Sc2Ni2Sn in No. 127 by PBE -> calculated band gap 0.0 eV
SrMnSi2O6 in No. 87 by r2SCAN+U -> largest atomic moment 4.08 μB, magnetisation 0.00 T, lead of parallel spins over the best other order -40 meV per magnetic atom
LaPtAu in No. 51 by r2SCAN+rVV10 -> bulk modulus 98 GPa
Nd2AlO3N in I4mm by the free ion's multiplets -> free f ion's effective moment at 300 K 3.7 μB